{"formula": "KNbO3/La0.5Bi0.5ScO3 interface, pseudomorphic on KNbO3(001)", "xc": "a dielectric-dependent hybrid + spin-orbit coupling", "remark": "this method failed a lab check: barrier for electrons", "conduction band step from the first layer to the second layer [eV]": 1.679}
{"formula": "Pt (111) on a La2SiO5 (10-1) substrate", "xc": "r2SCAN+rVV10", "closest atomic contact across the interface [angstrom]": 2.08, "interfacial dipole energy [eV]": 1.72}
{"formula": "Ag (001)/paratellurite-structured TeO2 (101) stack", "xc": "r2SCAN+rVV10", "remark": "this method failed a lab check: a work of adhesion's change between two substrates", "W_sep [J/m^2]": 0.61, "effective work of adhesion min(W_sep, 2γ_metal) [J/m^2]": 0.61, "wetting angle [degrees]": 122}
{"formula": "NiTe2 (0001) on a MoSe2 (0001) substrate", "xc": "r2SCAN+rVV10", "closest atomic contact across the interface [angstrom]": 3.57, "interfacial dipole energy [eV]": 0.02}